First-principles data

compound & space group & system & theory & remark & result \\
\hline
Ag7Al3 & Pm & - & PBEsol & doubtful & N(E) within ~0.4 eV of EF 0.248 states/eV per atom \\
La2Ni3Ga2 & P21/m & neutral La vacancy (12-fold site), 28-atom cell & r2SCAN+rVV10 & - & N(E) within ~0.4 eV of EF 0.607 states/eV per atom \\
Sb4Se3 & C2/m & - & HSE06+D3(BJ) & - & N(E) within ~0.4 eV of EF 0.087 states/eV per atom \\
indium(I) sulfide & P2_1/m & - & SOGGA & - & N(E) within ~0.4 eV of EF 0.262 states/eV per atom \\
MnCu4ZnAl2 & P4/mmm & - & LDA & - & N(E) within ~0.4 eV of EF 0.382 states/eV per atom; spin polarisation in the vicinity of the Fermi level -17.73 %; largest atomic spin magnetic moment 2.928 μ_B \\
MgZnGaAl2 & I4mm & Pb substituting for Mg, 1 in 5 & LDA & - & N(E) within ~0.4 eV of EF 0.264 states/eV per atom \\
Y2PdGe2 & P4/mbm & neutral yttrium vacancy, 30-atom host supercell & HSE06 & - & N(E) within ~0.4 eV of EF 0.451 states/eV per atom \\
NbPt9Zn2 & P4/mmm & neutral Pt vacancy (site 4 of 4), 24-atom cell & HSE06 & - & N(E) within ~0.4 eV of EF 0.504 states/eV per atom \\